Computed values

Q: What does PET-OMAD-S (machine-learned potential) give for a Vac_Te (q = 0) center (6-fold site) in Ca6LaTe8 (I4/mmm, No. 139) (30-atom cell, from the pure elements)?
A: The formation energy E_f is 1.93 eV.